bare tetragonal SrTiO3(001), SrO-ended, ordered monolayer of the phosphonic acid C10H6F17O3P (R-PO(OH)2 → RPO3H* + H*, R = 1H,1H,2H,2H-perfluorodecyl, H* on a surface anion), 2.2 molecules per nm², 2 per cell
functional: optB88-vdW on rev-vdW-DF2 geometries
remark: not checked against measurements; protons moved, so the layer isn't quite the equation's product; includes a rearrangement of the surface
reaction energy per molecule (from the uncoated surface and the gas, negative if favourable): -4.62 eV